Crystal & Functional & Remark & Reaction threshold energy from thermochemistry at 0 K [eV] \\
\hline
gas-phase dissociative electron attachment e⁻ + Te(NHMe)(NEtMe) → Te(NEtMe)⁻ + NHMe & ωB97M-V//ωB97X-D3(BJ) & not checked against measurements & 0.33 \\